Computed values

ZrCp(NMe2)3 adsorbed on bare Mo(110), coverage 0.89 per nm², intact | r2SCAN+rVV10 (remark: this method missed its lab check) | adsorption energy (negative if bound) -3.61 eV
Ge(100)-(2×1) with one H on each dimer atom and adsorbed NF3, molecularly adsorbed at 0.78 per nm² | rev-vdW-DF2//r2SCAN+rVV10 (remark: not checked against measurements; at best metastable, as a reacted form is lower in r2SCAN+rVV10) | adsorption energy (negative if bound) -0.13 eV
β-gallium oxide, substitutional Co on the Ga site (Co_Ga), charge -1, spin 3/2, on the Ga site with 6 O at a mean 2.00 Å, about Cs symmetry, nucleus: O with 3 Ga at 1.84 to 2.03 Å and 1 Co at 2.09 Å, 2.09 Å from the atom with the most spin, mean of 3 alike | r2SCAN on HSE06 geometries (remark: the sign means little, as η is near 1) | quadrupole coupling eQVzz/h of ¹⁷O -3.11 MHz
polar orthorhombic (Pca21) Hf0.5Zr0.5O2 with Ga on 12.5% of the cation sites and Nb on 12.5% of the cation sites, stress-free, one quasi-random Hf12Zr12Ga4Nb4O64 cell, single domain, axis 1 the long one and 3 along the polarization as counted from fluorite | DFT-r2SCAN (remark: not checked against measurements; the polar phase is strongly distorted; functionals disagree widely) | piezoelectric constant d33,f of a clamped film (along c) -11.91 pm/V
gaseous CI4, name: tetraiodomethane | B2GP-PLYP-D3(BJ)//ωB97X-D3(BJ) | vertical ionization energy 8.89 eV
bare Cu(100) substrate, ordered monolayer of the thiol C8H18S (R-SH → RS* + ½ H2, R = octyl), 3.94 molecules per square nanometre, with 1 in the computational cell | rev-vdW-DF2 (remark: this kind of calculation missed its lab check; without the metal adatoms that real thiolates bind; such changes were mostly too negative) | change in work function on coating -1.53 eV
second transition state in the aqueous cleavage of the Si-O bond of SiF3-OSiH3 (a cluster model of SiO2) by OH⁻ with N(CH3)4⁺, 3 further explicit waters, etchant at 1 mol/L, its parts already together, associative path; at this point: Si-O forms | ωB97M-V/SMD//B3LYP-D4 | Si-O Wiberg bond order (bond to the leaving group) 0.62 | intrinsic atomic orbital charge on the central Si 1.98 e | intrinsic atomic orbital charge on the leaving O -1.03 e | Si-O Wiberg bond order (forming bond) 0.04
A-lanthanum oxide, N–vacancy defect pair (N_O–V_O), ground-state configuration along the migration path | DD-r2SCAN (remark: a rival form or path lies close; not checked against measurements) | relaxation volume (charge -1, Fermi level at the valence band top) 10.2 Å³ | relaxation volume (charge -1, Fermi level at the conduction band bottom) 9.7 Å³
α-cristobalite SiO2(101) with 4.9 Q3 silanols (single Si-OH) per nm², reaction O-SiMe2(NMe2)* + NH2 → O-SiMe(NMe2)(CH2)* + NH3 (hydrogen abstraction by a radical; following O-H* + SiMe2(NMe2)2 → O-SiMe2(NMe2)* + HNMe2; the grafted Si is bonded to one O of the surface), slab model with a 1.63 nm² lateral cell | transition-state theory on r2SCAN+rVV10 (remark: not checked against measurements; depends on whether the radical takes a hydrogen bond) | log10 of the rate of crossing the barrier in s⁻¹ (from the gas at 1 Torr, per free site, 100 °C) 1.6 | log10 of the rate of crossing the barrier in s⁻¹ (from the gas at 1 Torr, per free site, 200 °C) 2.0 | log10 of the rate of crossing the barrier in s⁻¹ (from the gas at 1 Torr, per free site, 300 °C) 2.3 | log10 of the rate of crossing the barrier in s⁻¹ (from the gas at 1 Torr, per free site, 400 °C) 2.5 | log10 of the rate constant of crossing the barrier in s⁻¹ (from the adsorbed state, 100 °C) 8.4 | log10 of the rate constant of crossing the barrier in s⁻¹ (from the adsorbed state, 200 °C) 9.1
polar orthorhombic (Pca21) HfO2 with La on 12.5% of the cation sites and compensating vacancies on 3.12% of the O sites, (001) film at -2% biaxial strain, one quasi-random Hf28La4O62 cell | r2SCAN+rVV10 (remark: the polar phase is strongly distorted) | volume per cation site 33.64 Å³ | mean polar displacement of the anions from their fluorite sites 0.181 Å | mean in-plane stress (positive if tensile) -8.1 GPa
the hcp Ru(0001) / 4 atomic planes of bcc Ta(110) / CsCl-type NiAl(110) junction, listed from the bottom up, matched at 15:12:8 surface cells, strained by up to 2.5%, each crystal's close-packed rows turned from the last one's by 4° then 4° | DFT-r2SCAN (remark: an idealized interface) | interlayer spacing (between the lower Ru and the Ta) 2.29 Å | shortest Ru-Ta distance (between the lower Ru and the Ta) 2.58 Å
dissociative electron capture by gaseous AsFBr to give AsF + Br⁻ | r2SCAN-D4//ωB97X-D3(BJ) (remark: not checked against measurements) | thermochemical threshold energy at 0 K -0.45 eV
dissociative ionization of gas-phase Al(SiH3)Cl2 by electron impact to give Al(SiH3)Cl⁺ + Cl + 2e⁻ | r2SCAN-D4//ωB97X-D3(BJ) (remark: not checked against measurements) | thermochemical threshold energy at 0 K 11.86 eV
reaction Al(CH3CH(CH2)CH3)3* → Al(CH3CH(CH2)CH3)2* + CH3CH(CH2)CH3* on Al-terminated θ-CuAl2(001) precovered with 1.6 CH3CH(CH2)CH3 per nm², slab area 1.83 × 10⁻¹⁴ cm² per cell | harmonic transition-state theory on r2SCAN+rVV10//rev-vdW-DF2 (remark: the same calculation in rev-vdW-DF2 missed its lab check on clean surfaces' barriers; counts from the reactant's rearranged layer; the top may be too high, as its layer is in a higher form than the reactant's; no saddle, as the path falls straight to the products; may be too fast, as any rise to the separated fragments isn't counted) | log10 of the reaction probability per collision from the gas (300 °C, if the layer doesn't block it) 0.0
clean tungsten (110) surface, tetrakis(dimethylamido)hafnium adsorbed on a full inhibitor layer of trimethoxy(propyl)silane (bound by Si(nPr)(OMe)3 → SiC5H13O2* + CH2O* + ½ H2; 2.0 per nm²), 1.48 nm² of surface per supercell | r2SCAN+rVV10 (remark: the inhibitors move aside, over an unknown barrier) | shortest distance from the molecule's H to an inhibitor's H 2.02 Å | height of the precursor's Hf above the undisturbed layer's top heavy atom 1.0 Å | net Bader charge of the adsorbed molecule 0.01 e
amorphous In-Ga-Zn oxide (In:Ga:Zn = 2:2:1), O atom (bonded to 3 In and 1 Ga at 1.90 to 2.29 Å), defect-free, quenched sample 3 | DFT-r2SCAN (remark: such values missed their lab check; a learned potential made the glass) | quadrupole coupling C_Q of ¹⁷O -1.45 MHz | field-gradient asymmetry η 0.57